DFT results

compound	symmetry	case	functional	calculated bandgap energy [eV]	experimental value
YPt₂Zn	I4/mmm, #139	-	hybrid DFT (HSE06)	0.0	-
Mo2CGe	R3m	on the lattice of V2CGe	DFT (LDA)	0.0	-
AlBN₂	R3m, #160	pressurized to 15 GPa	DD-RSH-CAM	5.1	-
Cs₃BO₃	P6₃/m, #176	-	TASK	2.7	-
Sc2LaSi6	P6/mmm	-	DFT (r2SCAN)	0.0	-
Lu₂CS	P6₃/mmc, #194	-	DFT (LDA)	0.0	-
KZnHgAlS₄	C2, #5	-	hybrid DFT (HSE06)	2.5	-
Na₂SrI₄	C2/m, #12	-	hybrid DFT (HSE06)	4.7	-
BaSr₃SbBr₅	Imm2, #44	-	hybrid DFT (HSE06)	2.1	-
TaRuCo	P6₃/mmc, #194	pressurized to 9 GPa	SG4	0.0	-
AuPd₂	Immm, #71	-	DFT (PBEsol)	0.0	-
Ga₂Al₃As₄P	R3m, #160	-	EV93	1.7	-
YAuS2	P2/m	-	hybrid DFT (HSE06)	1.8	-
TaZrVN₃	P6̄, #174	-	BEEF-vdW	0.0	-
Cd₂Sn₂As₃Sb	C2, #5	-	hybrid DFT (HSE06)	0.2	-
ZrSnO4	Cmmm	-	hybrid DFT (HSE06)	4.0	-
Cu2ZnSiS2Te2	C2	-	DD-r²SCANH	1.8	-
RbK₂NaBr₄	P2/m, #10	+1.5% equibiaxial strain in (001)	optPBE-vdW	4.0	-
BaZnTe₂O₇	Ama2, #40	-	DD-r²SCANH	4.5	-
MgZn₂As₂	C2/m, #12	-	DFT (PBEsol)	0.0	-
ZrTi₂AlB	P4/mmm, #123	-	r²SCAN+SOC	0.0	-
AlBAs2	P-4m2	-0.75% biaxial strain in the (001) plane	PBEsol+D3(BJ)	0.4	-
Ta₆CuSn	Pm3̄, #200	-	PBEsol+SOC	0.0	-
MgAu₂AgAl₂	P3̄m1, #164	-	hybrid DFT (HSE06)	0.0	-
NbS₂	P6₃/mmc, #194	same cell size and shape as NbSe₂	rVV10	0.0	unstrained NbS2 (2H, P63/mmc): band gap = 0 eV (a metal, no gap)
LaScIn2O6	R-3	-	hybrid DFT (HSE06)	4.4	-
SnZrCl₆	R3̄, #148	-	HSE12s	3.2	-
Hg₃TeS₂	C2, #5	-	DD-r²SCANH	2.2	-
BaInZn₂Ge	Imm2, #44	-	AM05	0.0	-
GaAl₆BN₈	P4̄m2, #115	-1% equibiaxial strain in (001)	hybrid DFT (HSE06)	4.5	-
Ti2HfC	P63/mmc	on the lattice of Ti2AlC	r²SCAN+SOC	0.0	-
Ca₂HgZnTe₄	R3m, #160	-	DD-r²SCANH	1.7	-